Calculated properties

Task: estimate the Boltzmann equation in PET-MAD, on a structure that the potential relaxed and DFT didn't result for AgBe3AlTe5 (space group C2221) (temperature: 300).
Answer: mean lattice thermal conductivity at 300 K by the Boltzmann equation in a learned potential 3.64 W/(m K), lattice thermal conductivity in its best direction at 300 K by the Boltzmann equation in a learned potential 3.98 W/(m K), lattice thermal conductivity in its worst direction at 300 K by the Boltzmann equation in a learned potential 3.02 W/(m K), ratio of the best direction's lattice thermal conductivity to the worst's at 300 K by the Boltzmann equation in a learned potential 1.32, mean lattice thermal conductivity with one isotope of each element at 300 K by the Boltzmann equation in a learned potential 3.82 W/(m K) and mean width of the phonons, as a share of their frequency, at 300 K by the Boltzmann equation in a learned potential 1.09 %

Q: What does Boltzmann equation in PET-MAD, on a structure that the potential relaxed and DFT didn't give for CsAlSi$_{16}$ (space group Fd$\bar{3}$m) (temperature: 300)?
A: The mean lattice thermal conductivity at 300 K by the Boltzmann equation in a learned potential is 9.86 W/(m K), the lattice thermal conductivity in its best direction at 300 K by the Boltzmann equation in a learned potential is 9.86 W/(m K), the lattice thermal conductivity in its worst direction at 300 K by the Boltzmann equation in a learned potential is 9.86 W/(m K), the ratio of the best direction's lattice thermal conductivity to the worst's at 300 K by the Boltzmann equation in a learned potential is 1.00, the mean lattice thermal conductivity with one isotope of each element at 300 K by the Boltzmann equation in a learned potential is 10.14 W/(m K) and the mean width of the phonons, as a share of their frequency, at 300 K by the Boltzmann equation in a learned potential is 0.47 %.

Q: What does Boltzmann equation in PET-MAD, on a structure that the potential relaxed and DFT didn't give for Ru2NbIn (space group Fm-3m) (temperature: 300)?
A: The mean lattice thermal conductivity at 300 K by the Boltzmann equation in a learned potential is 18.75 W/(m K), the lattice thermal conductivity in its best direction at 300 K by the Boltzmann equation in a learned potential is 18.75 W/(m K), the lattice thermal conductivity in its worst direction at 300 K by the Boltzmann equation in a learned potential is 18.75 W/(m K), the ratio of the best direction's lattice thermal conductivity to the worst's at 300 K by the Boltzmann equation in a learned potential is 1.00, the mean lattice thermal conductivity with one isotope of each element at 300 K by the Boltzmann equation in a learned potential is 21.09 W/(m K) and the mean width of the phonons, as a share of their frequency, at 300 K by the Boltzmann equation in a learned potential is 0.37 %.

Q: What does Boltzmann equation in PET-MAD, on a structure that the potential relaxed and DFT didn't give for CsTl2CuTiTe4 (space group P212121) (temperature: 300)?
A: The mean lattice thermal conductivity at 300 K by the Boltzmann equation in a learned potential is 0.19 W/(m K), the lattice thermal conductivity in its best direction at 300 K by the Boltzmann equation in a learned potential is 0.24 W/(m K), the lattice thermal conductivity in its worst direction at 300 K by the Boltzmann equation in a learned potential is 0.16 W/(m K), the ratio of the best direction's lattice thermal conductivity to the worst's at 300 K by the Boltzmann equation in a learned potential is 1.47, the mean lattice thermal conductivity with one isotope of each element at 300 K by the Boltzmann equation in a learned potential is 0.19 W/(m K) and the mean width of the phonons, as a share of their frequency, at 300 K by the Boltzmann equation in a learned potential is 5.53 %.